Simulation summary

orthorhombic YSn2 (Cmcm, no. 63)
functional: vdW-DF-cx
density ρ: 7.10 g/cc
energy relative to competing phases: -16 meV/atom
total DOS at the Fermi energy: 0.44 per eV per atom

rhombohedral GaRh3O6 (R3, no. 146)
functional: r2SCAN
density ρ: 7.59 g/cc
energy relative to competing phases: 33 meV/atom
cohesive energy per atom: 4.79 eV per atom

MgGa2O4 (P213)
functional: r2SCAN
density ρ: 5.28 g/cc
energy relative to competing phases: 28 meV/atom
cohesive energy per atom: 5.04 eV per atom
measured: MgGa2O4 (spinel, Fd-3m): density = 5.298 g/cm³ (X-ray density)

SmMoO3 (Pnma)
functional: r2SCAN+U
density ρ: 7.63 g/cc
energy relative to competing phases: -44 meV/atom

tetragonal manganese silicon nitride (P41212, no. 92)
functional: r2SCAN
density ρ: 4.19 g/cc
energy relative to competing phases: 44 meV/atom
cohesive energy per atom: 5.37 eV per atom
measured: MnSiN2 (β-NaFeO2 type, Pna21): density = 4.22 g/cm³ (directly measured, not X-ray)

orthorhombic PdPt2Be6 (C222, no. 21)
functional: r2SCAN
density ρ: 9.76 g/cc
energy relative to competing phases: 34 meV/atom
cohesive energy per atom: 4.81 eV per atom
total DOS at the Fermi energy: 0.19 per eV per atom

rhombohedral Pt3Tl2Se2 (R-3m, no. 166)
functional: r2SCAN
density ρ: 12.08 g/cc
cohesive energy per atom: 4.03 eV per atom
total DOS at the Fermi energy: 0.54 per eV per atom

hexagonal Rh2Si (P-62m, no. 189)
functional: r2SCAN
density ρ: 9.62 g/cc
energy relative to competing phases: 71 meV/atom
cohesive energy per atom: 5.84 eV per atom
total DOS at the Fermi energy: 0.72 per eV per atom
measured: Rh2Si (PbCl2 type, Pnma): density = 9.899 g/cm³ (X-ray density)

KAlH4 (Pnma)
functional: r2SCAN+rVV10
density ρ: 1.32 g/cc
energy relative to competing phases: -34 meV/atom
cohesive energy per atom: 2.61 eV per atom
measured: density = 1.24 g/cm³

SrLa2B15H2 (I4/mmm)
functional: PBEsol
density ρ: 4.31 g/cc
energy relative to competing phases: 13 meV/atom
total DOS at the Fermi energy: 0.09 per eV per atom

monoclinic Cs2MgTiTe4 (C2/c, no. 15)
functional: r2SCAN+rVV10
density ρ: 4.26 g/cc
energy relative to competing phases: 50 meV/atom
cohesive energy per atom: 3.38 eV per atom

trigonal ordered Ge0.125Si0.875C (P3m1, no. 156)
functional: HSE06
density ρ: 3.62 g/cc
energy relative to competing phases: 55 meV/atom